Computed values

Within r²SCAN+rVV10, Cs5P2I2 (space group Cmce) is found to have an average Bader volume of Cs of 39.8 Å3, an average Bader volume of P of 39.9 Å3 and an average Bader volume of I of 57.9 Å3.
Within r²SCAN, the La-Mg-Co compound La12MgCo6 (space group Im-3) is found to have a theoretical band gap of 0.00 eV.
Within r²SCAN, the Mg-Pd-Pt-Cu compound MgPdPtCu (space group Pmmm) is found to have a product of resistivity and electron mean free path along the least favourable axis of 10.8 ×10⁻¹⁶ Ω m².
Zr4Pt2N (zirconium platinum nitride) (space group Fd-3m) was studied in r²SCAN, where its ΔHf equals -1.31 eV atom⁻¹.